PET-OMat-S (machine-learned potential) predicts that Co₃MnLa₂Ge₄ in C222 (remark: doubtful: the cell and its end members may not have kept one structure) has an enthalpy of mixing ΔH_mix from the I4/mmm end members LaMn₂Ge₂ and LaCo₂Ge₂ of 8.247 meV atom⁻¹.